monoclinic TiNb2C3 (space group C2/m), spin-orbit: if heavy | r2SCAN with the coupling to phonons | Sommerfeld coefficient γ (r2SCAN, SOC-corrected where applicable) 7.55 mJ/(mol K²)
rhombohedral Tl2RhIrS4 (space group R-3m) | r2SCAN+rVV10 | bulk modulus B 80 GPa
InAlO3 (space group P63/mmc) | r2SCAN with the gap of HSE06, with independent particles | Im(ñ) of the film at 193 nm 0.32 | index of refraction of the film at 193 nm 2.12
rhombohedral Mg3Bi4 (space group R-3m) | optB86b-vdW | magnetic moment per atom 0.00 μB per atom
monoclinic AgGaSi2P4 (space group Pc) | r2SCAN+rVV10 | calculated band gap 1.29 eV
YPdSi2 (space group Cmcm) | r2SCAN+rVV10 | average volume per atom 17.8 Å³ per atom
monoclinic ordered KIn0.5Ga0.5Sn2 (space group Cc), temperature: 600, bands: hse06, carriers: holes, doping: 19 | strained cells' stresses (r2SCAN) | P-wave modulus (AMSET input) 72 GPa
tetragonal ordered Hf0.5Zr0.5O2 (space group P-4m2) | hybrid DFT (HSE06) | calculated E_g^dir 6.06 eV | calculated E_g (with SOC) 5.97 eV